orthorhombic SnZnBa in Cmc2_1 by DFT-PBEsol → average DOS within approximately ±0.4 eV of the Fermi level 0.402 states/eV per atom
SnGeSe4 in C2/c, sheet, 1 layer by DFT (r2SCAN) → EA 5.46 eV
monoclinic CrMoAsP3 in Cm by DFT-PBEsol → calculated bandgap 0.00 eV
trigonal GaMnVC in P-3m1, neutral N_i center, supercell size: 32 atoms by DFT-PBEsol (remark: doubtful) → net μ_spin per cell 15.97 μB
Co3Cu, (11-20) film, about 7 Å thick ({110} on the underlying cubic axes), with Pt for the outermost Cu by WC → net spin moment 1.30 μ_B/atom
delta-Pd2Al3 in P-3m1, Ag substituting for Pd, 1 in 18 by DFT (r2SCAN) → average DOS within approximately ±0.4 eV of the Fermi level 0.219 states/eV per atom
monoclinic Nb2Zr2C3 in C2/m by PET-OMAD-S (machine-learned potential) → arithmetic mean of the Voigt and Reuss shear moduli 135.9 GPa, Hill-averaged Young's modulus 329.3 GPa, ν_VRH 0.211, polycrystalline longitudinal sound velocity 7.231 km s⁻¹, polycrystalline transverse sound velocity 4.374 km s⁻¹, ΘD (elastic) 604.6 K
trigonal PtNa2C6N6 in P-31m by SevenNet-l3i5+D3(BJ) (machine-learned potential) → arithmetic mean of the Voigt and Reuss shear moduli 9.31 GPa, Hill-averaged Young's modulus 24.15 GPa, C11 26.81 GPa, C12 15.40 GPa, C13 16.07 GPa, C33 30.39 GPa
tetragonal Cu2LuSi2 in I4/mmm by r2SCAN+D3(BJ)-ATM → average DOS within approximately ±0.4 eV of the Fermi level 0.202 states/eV per atom
orthorhombic Cu4Pt2Co in Immm, (010) surface plane, film thickness 9.0 Å by DFT-PBEsol → surface formation energy 2.04 J/m^2
PtV8, (101) surface slab, thickness ≈ 11 Å, indexed as {310} in the underlying cubic cell, Cr substituted for the outermost V by DFT (r2SCAN) (remark: doubtful) → average DOS within approximately ±0.2 eV of the Fermi level 0.882 states/eV per atom, spin polarisation in the vicinity of the Fermi level -1.52 %, maximum site-projected spin moment 3.449 μB
monoclinic W3P in C2, As_P center, 1/8 substitution by r2SCAN+SOC (remark: doubtful: it includes the strain energy of another functional's geometry) → energy of substitution 1.62 eV
monoclinic ordered GaAs0.5Sb0.5 in P2_1 by HISS+SOC → average DOS within approximately ±0.2 eV of the Fermi level 0.321 states/eV per atom
monoclinic BiAg5Sc6 in C2/m, Lu_Sc center (next to 6 Ag, 2 Bi and 6 Sc), 1/12 substitution by r2SCAN+SOC → average DOS within approximately ±0.4 eV of the Fermi level 0.853 states/eV per atom
tetragonal Ag4ZrSc5 in P4/mmm by DFT-PBEsol → average DOS within approximately ±0.4 eV of the Fermi level 1.077 states/eV per atom
HfIrCoIn in F-43m, Rh substituting for Co, 1 in 8 by DFT (r2SCAN) → average DOS within approximately ±0.4 eV of the Fermi level 0.295 states/eV per atom, spin polarisation in the vicinity of the Fermi level 62.36 %, net μ_spin per cell 8.325 μB, maximum site-projected spin moment 1.556 μB